Computed values

Calculations on the point defect Sb_Mg in MgO (q = -1) with PBEsol yield a Sb–O distance to the 3 nearest O neighbors of 2.20 Å, a harmonic antimony–oxygen stretch constant for the 3 closest oxygen atoms of 6.0 eV/Å², a d(Sb–O) for the 4th–6th nearest O atoms of 2.53 Å and a Sb–O stretching force constant for the 4th to 6th nearest O atoms of 2.1 eV/Å².